Relaxed structures from a DFT study of interstitial O near the interface of HfO2/SiO2 on Si(001)

They can include metastable forms and reference structures, such as a clean host or a free molecule. Learned potentials proposed many of the starting structures, and made any amorphous part.

A periodic cell (H4Hf33O131Si122), relaxed in r2SCAN:
290
Lattice="10.8885 0 0 0 10.8885 0 1.0762 -0.3654 37.9438" pbc="T T T"
O 2.854 2.751 0.133
O 8.317 8.134 0.18
Si 9.467 9.283 0.241
Si 4.04 3.871 0.271
Si 1.597 1.749 0.411
Si 2.01 7.062 0.365
Si 4.104 9.405 0.393
Si 7.207 6.985 0.478
Si 7.521 1.813 0.551
Si 9.19 3.597 0.582
Si 0.247 8.166 1.522
Si 2.834 0.07 1.596
Si 5.682 2.799 1.632
Si 8.496 0.039 1.697
Si 3.04 5.483 1.707
Si 5.637 8.216 1.717
Si 0.106 2.788 1.839
Si 8.317 5.403 1.778
Si 4.276 1.401 2.956
Si 9.788 6.818 2.978
Si 1.532 9.553 2.978
Si 7.037 9.596 3.022
Si 6.931 4.126 3.137
Si 1.565 4.184 3.053
Si 4.349 6.83 3.11
Si 9.788 1.319 3.178
Si 8.406 8.192 4.346
Si 5.634 0.052 4.362
Si 8.351 2.732 4.421
Si 2.933 2.764 4.355
Si 0.218 5.517 4.421
Si 2.916 8.215 4.365
Si 0.262 -0.026 4.473
Si 5.651 5.493 4.513
Si 4.286 9.572 5.741
Si 1.609 1.401 5.768
Si 6.981 1.392 5.761
Si 4.252 4.111 5.779
Si 9.734 4.121 5.754
Si 1.569 6.876 5.762
Si 7.06 6.866 5.783
Si 9.735 9.527 5.772
Si 2.953 0.049 7.139
Si 8.363 0.028 7.09
Si 0.215 2.76 7.109
Si 5.636 2.761 7.117
Si 2.91 5.503 7.112
Si 8.394 5.481 7.142
Si 0.205 8.192 7.142
Si 5.662 8.221 7.114
Si 4.311 1.414 8.503
Si 9.714 1.395 8.453
Si 1.559 4.15 8.469
Si 6.997 4.117 8.476
Si 4.291 6.844 8.469
Si 9.743 6.842 8.516
Si 1.567 9.565 8.478
Si 7.025 9.582 8.48
Si 11.055 0.02 9.81
Si 5.692 0.062 9.846
Si 8.345 2.742 9.829
Si 2.95 2.821 9.816
Si 5.642 5.48 9.839
Si 2.948 8.217 9.833
Si 11.096 5.478 9.864
Si 8.365 8.215 9.853
Si 1.554 1.425 11.06
Si 9.68 4.12 11.174
Si 1.583 6.858 11.195
Si 6.982 6.855 11.194
Si 4.346 9.578 11.174
Si 9.7 9.579 11.242
Si 7.021 1.401 11.265
Si 4.309 4.142 11.253
Si 2.965 0.133 12.383
Si 11.056 2.703 12.427
Si 8.328 5.498 12.543
Si 11.106 8.216 12.548
Si 5.668 2.769 12.64
Si 2.958 5.552 12.588
Si 5.672 8.221 12.6
Si 8.325 0.008 12.673
Si 1.522 4.092 13.712
Si 1.66 9.653 13.718
Si 4.27 1.359 13.924
Si 9.77 1.375 13.918
Si 9.72 6.857 13.888
Si 7 4.17 14.006
Si 4.251 6.958 14.021
Si 6.985 9.53 14.119
Si 0.55 0.232 15.136
Si 2.616 2.567 15.069
Si 10.914 5.238 15.058
Si 8.704 3.022 15.176
Si 3.267 8.806 15.186
Si 5.081 10.437 15.223
Si 5.845 5.816 15.299
Si 8.229 7.899 15.398
O 1.559 1.434 15.597
O 9.818 4.142 15.662
O 7.059 6.815 15.748
H 0.786 5.884 16.151
O 3.038 3.369 16.419
O 8.126 2.262 16.503
O 11.194 10.289 16.531
H 5.363 -0.031 16.626
O 2.465 8.653 16.642
O 5.105 5.469 16.711
O 8.931 8.189 16.861
Si 1.291 9.41 17.494
O 6.428 3.607 17.922
Si 7.833 2.804 18.001
Si 2.549 3.47 17.96
O 1.033 4.093 18.042
O 9.98 6.035 18.046
Si 5.282 4.728 18.128
Si 9.757 7.636 18.148
O 11.211 8.338 18.224
O 9.192 3.582 18.446
O 2.606 2.006 18.62
O 3.787 4.305 18.631
Si 10.467 4.592 18.638
O 2.033 10.321 18.603
O 7.492 1.59 18.984
O 5.915 5.666 19.292
Si 2.04 0.786 19.497
O 8.899 8.015 19.513
O 11.385 1.178 19.838
O 6.519 10.196 19.903
Si 7.477 0.596 20.237
O 10.699 4.751 20.214
O 9.053 0.174 20.442
O 2.902 0.571 20.843
Si 6.387 5.26 20.796
Si 10.337 0.972 21.026
O 7.8 4.539 21.041
Si 9.053 8.309 21.092
Hf 5.907 8.918 21.257
O 5.27 4.245 21.427
O 6.433 6.75 21.502
O 7.046 1.236 21.646
O 10.371 8.944 21.578
O 3.171 5.737 21.7
O 9.972 2.375 21.813
Hf 9.694 4.419 21.817
O 9.008 6.756 21.857
O 4.163 8.201 21.905
O 7.768 8.853 21.969
O 1.597 7.78 22.122
O 2.909 3.088 22.162
Si 3.875 4.363 22.198
O 11.015 0.265 22.321
O 10.3 6.395 22.43
Si 3.01 7.18 22.393
O 5.273 10.355 22.569
Hf 3.212 0.998 22.747
Hf 0.689 9.227 23.139
O 11.234 4.397 23.235
O 2.579 9.958 23.321
Hf 7.479 6.649 23.391
Hf 6.599 0.845 23.546
O 4.927 1.953 23.633
O 1.654 1.729 23.742
O 6.422 5.001 23.819
Hf 10.473 1.57 23.922
O 3.836 4.58 23.858
O 8.795 4.888 23.914
O 8.425 2.01 23.996
O 3.333 7.191 24.061
O 5.843 7.604 24.102
Hf 1.906 3.727 24.241
Hf 4.419 9.203 24.167
Hf 10.454 5.981 24.646
O 8.738 7.464 24.729
O 11.48 7.819 24.676
O 10.633 10.639 24.74
O 6.272 10.118 24.849
Hf 7.5 3.607 25.012
Hf 5.001 5.891 25.016
O 3.784 0.264 25.108
O 11.054 2.945 25.355
O 1.394 5.448 25.396
O 6.619 1.637 25.562
Hf 4.575 2.146 25.762
O 5.589 3.981 25.939
O 2.755 2.937 25.971
Hf 2.135 7.28 26.022
O 3.715 8.712 26.054
O 6.716 6.234 26.302
O 3.734 5.969 26.532
O 9.782 5.977 26.542
O 8.624 9.724 26.517
Hf 8.332 7.543 26.743
Hf 6.853 10.617 26.744
Hf 10.542 10.383 26.787
O 1.485 0.707 26.891
O 8.001 3.727 26.905
O 1.297 9.077 26.892
Hf 3.048 10.418 26.945
O 9.943 1.389 27.12
Hf 0.957 2.637 27.227
O 4.723 0.84 27.388
O 6.485 8.807 27.552
Hf 6.517 4.885 27.897
O 9.994 7.901 27.998
O 1.915 6.836 28.079
O 7.277 1.094 28.201
O 10.397 3.885 28.204
Hf 8.876 2.473 28.391
O 2.246 3.76 28.363
O 4.914 3.631 28.458
Hf 3.383 5.434 28.521
O 8.044 6.136 28.528
Hf 9.976 5.83 28.721
O 5.236 6.363 28.843
O 2.799 9.656 28.892
O 10.629 10.282 28.888
Hf 0.841 8.478 28.99
Hf 5.609 1.837 29.219
O 0.938 1.826 29.374
O 7.296 3.443 29.413
Hf 5.775 8.309 29.387
O 5.424 10.461 29.701
O 3.733 1.471 29.91
O 11.054 6.911 30.12
Hf 2.368 2.934 30.235
O 9.284 1.853 30.283
O 2.928 5.083 30.411
O 7.388 8.175 30.369
Hf 3.616 10.329 30.545
Hf 10.898 0.449 30.595
O 9.539 4.638 30.736
O 4.417 8.435 30.899
O 0.933 9.331 30.899
O 5.85 2.479 31.249
Hf 7.932 3.221 31.401
O 1.948 0.83 31.622
O 1.055 3.664 31.667
Si 7.71 8.376 31.94
Si 10.574 4.482 31.957
O 3.498 3.346 32.1
O 7.073 4.903 32.078
Hf 11.162 7.839 32.143
O 9.171 7.817 32.211
O 9.877 0.059 32.286
O 2.396 7.183 32.267
O 7.458 9.923 32.317
Si 4.836 2.569 32.526
Hf 2.511 5.157 32.48
O 7.808 1.68 32.631
O 11.233 5.789 32.629
O 3.217 9.809 32.711
O 6.499 7.561 32.756
Si 8.403 0.219 32.927
O 4.267 1.085 32.9
Si 2.751 0.447 33.008
O 4.724 5.913 32.96
Hf 4.061 7.921 32.961
O 9.751 3.574 33.062
Si 6.375 5.91 33.097
O 5.45 3.293 33.852
O 11.2 8.704 33.926
O 1.929 0.753 34.329
O 2.429 5.184 34.441
O 7.188 5.814 34.508
O 8.251 0.046 34.552
Si 9.976 3.423 34.722
O 3.415 7.603 34.821
O 11.502 2.865 35.058
O 9.258 7.454 35.236
O 3.483 2.528 35.327
O 8.78 2.498 35.252
O 9.638 4.899 35.278
Si 1.952 1.945 35.44
Si 5.11 2.786 35.379
Si 2.438 6.446 35.449
Si 10.753 8.132 35.358
O 6.191 1.556 35.537
Si 8.487 6.047 35.468
Si 7.805 1.228 35.559
O 11.82 6.978 35.742
O 5.437 3.809 36.609
O 10.802 9.23 36.587
O 1.856 1.271 36.911
O 2.868 5.886 36.915
O 7.867 5.992 36.969
O 8.161 0.776 37.059
H 5.824 9.612 37.123
H 10.758 3.655 37.2
O 4.096 7.904 37.865

A periodic cell (H4Hf33O131Si122), relaxed in r2SCAN:
290
Lattice="10.8885 0 0 0 10.8885 0 1.0762 -0.3654 37.9438" pbc="T T T"
O 2.865 2.741 0.131
O 8.329 8.123 0.189
Si 4.044 3.866 0.277
Si 9.471 9.28 0.256
Si 1.602 1.745 0.406
Si 2.014 7.057 0.367
Si 4.114 9.396 0.404
Si 7.211 6.981 0.488
Si 7.522 1.807 0.554
Si 9.193 3.587 0.591
Si 0.252 8.156 1.531
Si 2.836 0.06 1.597
Si 5.685 2.789 1.639
Si 8.493 0.03 1.704
Si 3.038 5.472 1.711
Si 5.643 8.205 1.732
Si 0.111 2.774 1.843
Si 8.319 5.392 1.784
Si 4.281 1.385 2.961
Si 9.795 6.801 2.985
Si 1.541 9.539 2.985
Si 7.044 9.581 3.035
Si 6.938 4.11 3.145
Si 1.571 4.166 3.06
Si 4.353 6.812 3.117
Si 9.794 1.303 3.183
Si 5.637 0.034 4.371
Si 2.938 2.744 4.362
Si 8.358 2.712 4.428
Si 0.223 5.496 4.429
Si 2.921 8.196 4.373
Si 8.413 8.172 4.356
Si 5.655 5.472 4.521
Si 0.267 10.842 4.48
Si 1.616 1.377 5.775
Si 6.989 1.368 5.77
Si 4.26 4.086 5.788
Si 9.742 4.096 5.763
Si 7.067 6.841 5.792
Si 1.577 6.852 5.77
Si 4.294 9.548 5.751
Si 9.744 9.503 5.782
Si 2.958 0.021 7.148
Si 8.37 0 7.1
Si 0.222 2.731 7.119
Si 5.643 2.733 7.126
Si 2.918 5.475 7.121
Si 5.669 8.194 7.124
Si 8.4 5.453 7.151
Si 0.213 8.163 7.151
Si 4.321 1.381 8.512
Si 9.724 1.363 8.465
Si 1.57 4.117 8.477
Si 7.006 4.085 8.486
Si 4.301 6.811 8.48
Si 9.753 6.809 8.525
Si 1.577 9.531 8.489
Si 7.036 9.549 8.49
Si 11.062 -0.019 9.821
Si 8.353 2.708 9.841
Si 2.958 2.785 9.825
Si 2.955 8.18 9.846
Si 5.701 0.025 9.855
Si 5.653 5.446 9.85
Si 11.105 5.441 9.872
Si 8.375 8.179 9.864
Si 1.564 1.384 11.067
Si 9.691 4.082 11.186
Si 1.59 6.817 11.207
Si 6.998 6.816 11.207
Si 4.361 9.536 11.184
Si 7.032 1.359 11.277
Si 4.321 4.102 11.262
Si 9.711 9.537 11.258
Si 2.975 0.089 12.388
Si 11.059 2.654 12.434
Si 5.681 2.727 12.649
Si 2.967 5.507 12.596
Si 8.347 5.461 12.562
Si 5.688 8.178 12.614
Si 11.111 8.167 12.568
Si 8.333 -0.039 12.688
Si 1.528 4.04 13.712
Si 1.678 9.601 13.721
Si 4.283 1.312 13.926
Si 9.782 1.321 13.933
Si 9.732 6.812 13.929
Si 7.023 4.12 14.015
Si 4.271 6.905 14.028
Si 7.002 9.479 14.141
Si 0.564 0.167 15.145
Si 2.62 2.508 15.062
Si 10.933 5.179 15.076
Si 8.72 2.966 15.198
Si 3.293 8.755 15.184
Si 5.096 10.394 15.228
Si 5.861 5.755 15.306
Si 8.235 7.849 15.451
O 1.569 1.373 15.599
O 9.841 4.079 15.687
O 7.058 6.764 15.778
H 0.828 5.814 16.159
O 3.034 3.314 16.41
O 8.133 2.205 16.521
O 11.214 10.215 16.538
H 5.365 -0.073 16.634
O 2.5 8.598 16.641
O 5.111 5.361 16.698
O 8.914 8.14 16.928
Si 1.312 9.327 17.493
Si 2.537 3.386 17.949
Si 7.821 2.704 18.032
O 6.417 3.509 17.961
O 1.014 3.99 18.036
O 9.962 5.94 17.974
Si 5.266 4.635 18.124
Si 9.784 7.542 18.172
O 11.254 8.22 18.195
O 9.181 3.487 18.5
O 2.604 1.914 18.588
O 3.769 4.221 18.628
Si 10.455 4.519 18.615
O 2.03 10.228 18.628
O 7.455 1.451 18.967
O 5.875 5.595 19.278
Si 2.004 0.72 19.48
O 9.041 7.875 19.602
O 11.337 1.115 19.748
O 6.496 10.022 19.946
Si 7.465 0.432 20.209
O 10.72 4.799 20.176
O 9.042 0.014 20.363
Si 6.334 5.195 20.783
O 2.822 0.558 20.859
Si 10.243 0.953 20.904
O 7.767 4.51 21
Si 9.13 8.053 21.212
Hf 5.853 8.794 21.33
O 5.271 4.125 21.424
O 6.292 6.665 21.504
O 7.066 1.086 21.626
O 9.757 2.367 21.554
Hf 9.653 4.467 21.73
O 3.263 5.715 21.656
O 3.945 8.221 21.747
O 10.34 8.882 21.781
O 9.138 6.576 21.936
O 7.766 8.629 22.001
O 2.87 3.087 22.169
Si 3.888 4.319 22.197
O 10.941 0.368 22.262
O 1.387 7.43 22.321
Si 3.003 7.104 22.408
O 5.235 10.304 22.591
Hf 3.168 0.998 22.751
O 0.805 6.137 22.803
O 11.022 3.867 23.147
Hf 7.548 6.69 23.305
Hf 11.437 9.442 23.316
O 2.5 9.889 23.289
Hf 6.586 0.844 23.525
O 4.913 1.946 23.592
Hf 10.454 1.837 23.713
O 1.667 1.717 23.782
O 3.837 4.587 23.849
O 6.456 5.044 23.799
O 8.398 2.117 23.917
O 8.857 4.997 23.917
O 5.816 7.662 23.986
O 3.334 7.208 24.05
Hf 1.854 3.785 24.227
Hf 4.393 9.232 24.201
O 10.615 -0.104 24.704
Hf 10.422 6.147 24.67
O 8.716 7.54 24.74
O 11.428 7.971 24.767
O 6.247 10.158 24.875
Hf 7.516 3.669 24.987
Hf 5.024 5.935 24.979
O 3.745 0.27 25.073
O 11.057 2.982 25.388
O 1.337 5.49 25.388
O 6.632 1.688 25.525
Hf 4.57 2.198 25.702
O 2.757 3.002 25.913
O 5.594 4.021 25.913
Hf 2.129 7.315 26.053
O 3.707 8.737 26.083
O 6.692 6.314 26.287
O 3.727 6.001 26.497
O 8.64 9.807 26.508
O 9.808 6.078 26.568
Hf 6.866 -0.195 26.746
Hf 8.316 7.632 26.763
Hf 10.558 10.492 26.752
O 1.505 0.776 26.896
O 8.005 3.804 26.889
O 1.299 9.15 26.911
Hf 3.049 10.471 26.958
O 9.953 1.466 27.159
Hf 0.951 2.702 27.221
O 4.719 0.916 27.346
O 6.52 8.871 27.554
Hf 6.518 4.956 27.874
O 9.964 7.973 28.038
O 1.915 6.892 28.076
O 7.272 1.184 28.187
O 10.399 3.969 28.215
O 2.265 3.805 28.344
Hf 8.879 2.565 28.396
O 4.915 3.716 28.45
Hf 3.393 5.484 28.509
O 8.027 6.208 28.516
Hf 9.965 5.906 28.741
O 5.228 6.436 28.822
O 2.797 9.721 28.907
O 10.632 10.356 28.87
Hf 0.822 8.554 28.992
Hf 5.606 1.922 29.2
O 0.926 1.898 29.38
O 7.288 3.521 29.41
Hf 5.779 8.368 29.384
O 5.429 10.521 29.668
O 3.736 1.535 29.89
O 11.064 6.969 30.125
Hf 2.364 2.992 30.227
O 9.27 1.921 30.283
O 2.927 5.137 30.397
O 7.383 8.213 30.375
Hf 3.638 10.397 30.545
Hf 10.889 0.511 30.585
O 9.529 4.703 30.747
O 4.436 8.505 30.905
O 0.901 9.394 30.901
O 5.846 2.536 31.237
Hf 7.925 3.277 31.402
O 1.948 0.885 31.607
O 1.053 3.727 31.66
Si 7.704 8.428 31.945
Si 10.57 4.538 31.962
O 3.496 3.401 32.092
O 7.068 4.958 32.082
Hf 11.157 7.896 32.148
O 9.166 7.873 32.217
O 9.869 0.121 32.278
O 2.396 7.24 32.258
O 7.451 9.979 32.302
Si 4.832 2.62 32.517
Hf 2.509 5.214 32.469
O 7.795 1.735 32.632
O 11.23 5.845 32.635
O 3.207 9.859 32.705
O 6.498 7.617 32.771
Si 8.395 0.273 32.918
O 4.263 1.13 32.873
Si 2.743 0.497 32.996
O 4.721 5.967 32.955
Hf 4.057 7.975 32.965
O 9.754 3.618 33.063
Si 6.371 5.963 33.102
O 5.444 3.33 33.851
O 11.194 8.745 33.939
O 1.923 0.798 34.317
O 2.432 5.221 34.429
O 8.249 0.083 34.541
O 7.182 5.855 34.514
Si 9.977 3.458 34.724
O 3.411 7.64 34.823
O 11.503 2.903 35.063
O 9.255 7.484 35.245
O 8.783 2.527 35.253
O 3.484 2.559 35.326
O 9.634 4.931 35.282
Si 1.951 1.978 35.44
Si 5.111 2.815 35.378
Si 2.438 6.475 35.447
Si 10.751 8.158 35.367
O 6.193 1.585 35.528
Si 8.482 6.077 35.475
Si 7.807 1.258 35.556
O 11.819 7.002 35.738
O 5.438 3.825 36.617
O 10.802 9.244 36.605
O 1.859 1.288 36.904
O 2.866 5.899 36.907
O 7.862 6.006 36.974
O 8.161 0.792 37.053
H 5.841 9.6 37.136
H 10.757 3.645 37.206
O 4.109 7.893 37.874

A periodic cell (H4Hf33O131Si122), relaxed in r2SCAN:
290
Lattice="10.8885 0 0 0 10.8885 0 1.0762 -0.3654 37.9438" pbc="T T T"
O 2.879 2.724 0.129
O 8.342 8.104 0.183
Si 9.484 9.262 0.248
Si 4.056 3.852 0.271
Si 1.616 1.73 0.409
Si 2.026 7.041 0.358
Si 4.127 9.379 0.396
Si 7.222 6.965 0.485
Si 7.534 1.794 0.555
Si 9.209 3.575 0.589
Si 0.27 8.145 1.526
Si 2.855 0.046 1.596
Si 5.701 2.782 1.638
Si 8.513 0.017 1.699
Si 3.056 5.461 1.705
Si 5.659 8.195 1.729
Si 0.128 2.766 1.843
Si 8.336 5.381 1.782
Si 4.301 1.375 2.959
Si 9.814 6.792 2.982
Si 1.56 9.528 2.982
Si 7.063 9.572 3.032
Si 6.956 4.102 3.146
Si 1.591 4.157 3.058
Si 4.371 6.802 3.113
Si 9.813 1.292 3.18
Si 5.662 0.028 4.369
Si 2.961 2.738 4.362
Si 8.38 2.705 4.427
Si 0.246 5.491 4.427
Si 2.944 8.189 4.371
Si 8.436 8.166 4.354
Si 5.677 5.468 4.52
Si 0.29 10.836 4.478
Si 4.319 9.543 5.749
Si 1.64 1.371 5.775
Si 7.014 1.363 5.77
Si 4.285 4.081 5.788
Si 9.767 4.09 5.761
Si 1.602 6.846 5.769
Si 7.091 6.836 5.791
Si 9.769 9.498 5.781
Si 2.988 0.019 7.146
Si 8.399 -0.001 7.101
Si 0.249 2.729 7.119
Si 5.672 2.732 7.126
Si 8.428 5.45 7.15
Si 2.946 5.475 7.122
Si 5.698 8.193 7.125
Si 0.242 8.161 7.151
Si 4.35 1.382 8.512
Si 9.754 1.361 8.467
Si 1.598 4.118 8.479
Si 7.037 4.083 8.488
Si 4.332 6.812 8.482
Si 9.782 6.808 8.524
Si 1.61 9.529 8.488
Si 7.066 9.548 8.492
Si 11.098 -0.021 9.819
Si 8.387 2.709 9.845
Si 2.991 2.789 9.825
Si 5.735 0.03 9.855
Si 11.135 5.445 9.875
Si 5.69 5.45 9.851
Si 2.991 8.184 9.852
Si 8.41 8.18 9.865
Si 1.599 1.385 11.064
Si 9.724 4.087 11.191
Si 1.623 6.821 11.21
Si 7.036 6.819 11.213
Si 4.4 9.544 11.19
Si 7.067 1.359 11.281
Si 4.357 4.11 11.26
Si 9.751 9.535 11.258
Si 3.015 0.101 12.39
Si 11.099 2.656 12.431
Si 5.718 2.738 12.647
Si 3.005 5.517 12.596
Si 8.384 5.468 12.575
Si 5.734 8.189 12.621
Si 11.152 8.173 12.578
Si 8.376 -0.041 12.688
Si 1.576 4.035 13.705
Si 1.718 9.617 13.727
Si 4.325 1.328 13.929
Si 9.816 1.327 13.928
Si 9.784 6.809 13.945
Si 7.05 4.129 14.023
Si 4.299 6.928 14.026
Si 7.065 9.477 14.155
Si 0.602 0.189 15.144
Si 2.666 2.524 15.08
Si 10.987 5.163 15.075
Si 8.75 2.968 15.194
Si 3.356 8.804 15.184
Si 5.164 10.418 15.219
Si 5.877 5.772 15.303
Si 8.288 7.827 15.481
O 1.61 1.389 15.612
O 9.892 4.061 15.671
O 7.089 6.762 15.774
H 0.915 5.772 16.149
O 3.076 3.344 16.423
O 8.159 2.225 16.526
O 11.237 10.231 16.531
H 5.417 -0.052 16.628
O 5.102 5.421 16.696
O 2.609 8.727 16.671
O 8.957 8.041 16.983
Si 1.349 9.361 17.487
O 6.595 3.73 17.942
O 10.114 5.824 17.916
Si 7.891 2.768 18.03
Si 2.658 3.374 17.986
Si 5.353 4.743 18.133
Si 9.922 7.414 18.136
O 11.355 8.152 18.086
O 1.146 3.965 18.182
O 9.314 3.399 18.517
O 2.734 1.872 18.559
O 3.905 4.195 18.659
Si 10.553 4.457 18.692
O 1.922 10.258 18.705
O 7.385 1.589 18.986
O 5.895 5.776 19.262
Si 2.067 0.767 19.515
O 9.332 7.597 19.666
O 0.589 1.335 19.901
O 6.691 10.092 19.863
Si 7.533 0.557 20.207
O 9.139 0.296 20.321
O 10.648 4.777 20.262
Si 6.428 5.463 20.763
O 2.925 0.563 20.857
Si 10.354 1.074 21.008
O 7.808 4.67 20.957
O 0.712 7.121 20.951
Si 9.985 7.571 21.146
Hf 5.897 9.06 21.318
O 6.526 6.99 21.396
O 5.308 4.521 21.487
O 7.032 1.101 21.636
O 3.037 5.806 21.625
O 4.101 8.248 21.85
O 9.951 2.436 21.855
Hf 9.596 4.452 21.874
O 1.486 7.961 21.87
O 9.992 8.911 21.979
O 2.995 3.153 22.11
Si 3.864 4.493 22.154
O 9.25 6.546 22.219
O 10.922 0.303 22.312
Si 2.945 7.247 22.309
O 4.959 10.511 22.589
Hf 3.213 1.05 22.742
O 7.249 9.17 22.683
O 11.327 4.842 23.098
Hf 7.426 7.195 23.331
Hf 11.365 9.412 23.322
O 2.402 9.954 23.294
Hf 6.569 0.689 23.543
O 1.56 1.867 23.599
O 4.964 1.982 23.653
O 3.824 4.731 23.799
Hf 10.384 1.642 23.912
O 6.705 5.294 23.865
O 3.065 7.32 23.95
O 8.347 1.852 23.973
O 9.045 4.449 24.005
Hf 1.852 3.841 24.142
Hf 4.244 9.244 24.145
O 5.625 7.642 24.18
O 11.351 7.79 24.595
Hf 10.323 5.939 24.725
O 10.582 -0.19 24.759
O 8.674 7.403 24.857
Hf 7.485 3.556 24.957
Hf 5.081 5.874 25.028
O 6.027 10.112 24.951
O 3.591 0.347 25.054
O 11.043 3.047 25.26
O 1.292 5.458 25.469
O 6.595 1.586 25.58
Hf 4.546 2.15 25.718
O 5.579 3.981 25.825
O 2.735 3.009 25.861
Hf 2.043 7.3 25.974
O 3.575 8.766 26.029
O 6.636 6.277 26.438
O 3.687 6.041 26.463
O 8.554 9.749 26.511
O 9.752 5.981 26.637
Hf 6.748 -0.256 26.773
Hf 10.441 10.446 26.838
O 1.407 0.774 26.888
O 7.948 3.719 26.877
Hf 8.251 7.561 26.861
O 1.165 9.11 26.855
Hf 2.958 10.467 26.918
O 9.891 1.477 27.033
Hf 0.928 2.718 27.144
O 4.68 0.8 27.348
O 6.471 8.788 27.597
Hf 6.503 4.879 27.923
O 1.874 6.889 28.055
O 9.906 7.924 28.087
O 7.249 1.095 28.225
O 10.372 3.898 28.208
O 2.242 3.771 28.302
Hf 8.845 2.493 28.38
O 4.909 3.591 28.382
Hf 3.326 5.484 28.457
O 8.006 6.122 28.608
Hf 9.944 5.83 28.781
O 5.173 6.347 28.862
O 2.714 9.693 28.862
O 10.561 10.335 28.892
Hf 11.676 8.501 28.98
Hf 5.577 1.837 29.214
O 0.903 1.865 29.369
O 7.281 3.456 29.419
Hf 5.724 8.294 29.407
O 5.364 10.451 29.679
O 3.697 1.482 29.889
O 11.068 6.919 30.132
Hf 2.344 2.965 30.195
O 9.255 1.875 30.281
O 2.874 5.104 30.356
O 7.343 8.18 30.382
Hf 3.551 10.336 30.521
Hf 10.874 0.494 30.601
O 9.531 4.649 30.751
O 4.35 8.445 30.891
O 0.897 9.358 30.885
O 5.837 2.479 31.236
Hf 7.916 3.23 31.405
O 1.927 0.844 31.617
O 1.05 3.678 31.663
Si 7.694 8.394 31.944
Si 10.57 4.489 31.97
O 3.502 3.38 32.054
O 7.059 4.919 32.078
Hf 11.152 7.855 32.142
O 9.158 7.836 32.199
O 9.868 0.098 32.296
O 2.378 7.203 32.268
O 7.452 9.944 32.31
Si 4.819 2.588 32.513
Hf 2.507 5.178 32.452
O 7.787 1.699 32.643
O 11.222 5.803 32.632
O 3.197 9.829 32.706
O 6.485 7.584 32.77
Si 8.39 0.238 32.932
O 4.241 1.113 32.898
O 4.711 5.934 32.942
Si 2.732 0.466 33.002
Hf 4.041 7.944 32.965
O 9.75 3.575 33.07
Si 6.361 5.927 33.097
O 5.432 3.307 33.843
O 11.186 8.71 33.929
O 1.913 0.766 34.326
O 2.428 5.187 34.415
O 7.174 5.824 34.51
O 8.24 0.05 34.554
Si 9.972 3.426 34.731
O 3.401 7.607 34.819
O 11.499 2.873 35.072
O 9.248 7.456 35.238
O 3.477 2.537 35.328
O 8.779 2.496 35.26
O 9.626 4.901 35.281
Si 1.948 1.95 35.446
Si 5.105 2.792 35.373
Si 2.429 6.438 35.438
Si 10.746 8.126 35.359
O 6.186 1.562 35.526
Si 8.475 6.05 35.471
Si 7.798 1.231 35.564
O 11.809 6.963 35.727
O 5.441 3.806 36.608
O 10.81 9.216 36.593
O 1.865 1.263 36.912
O 2.866 5.877 36.902
O 7.862 5.988 36.975
O 8.152 0.772 37.063
H 5.853 9.584 37.129
H 10.773 3.638 37.206
O 4.125 7.875 37.863
